Calculated properties

Formula  Symmetry  Case  Theory  Remark  Result
InBSb₂  R3m  -  PET-OMat-S (machine-learned potential)  without LO-TO splitting  highest phonon wavenumber at q = 0 (without LO–TO splitting) 491 cm⁻¹
ordered In₀.₇₅Ga₀.₂₅Se  R3m  under biaxial strain of -1% in the (0001) plane  r²SCAN+D3(BJ)  -  ΔE vs. the undeformed cell 1.701 meV/atom; average in-plane stress (σxx + σyy)/2 (tensile > 0) -0.946 GPa
Cs₂KWBrCl₅  I4mm  -  DFT-PBEsol  -  DOS within ~0.2 eV of EF 1.298 states/eV per atom
Cu3NbS3Se  R3m  -  PET-OMat-S (machine-learned potential)  -  C44 30.90 GPa; ν (Hill average) 0.239; polycrystalline longitudinal sound velocity 4.010 km s⁻¹; isotropic aggregate VS 2.349 km s⁻¹; θD from the mean sound velocity 279.1 K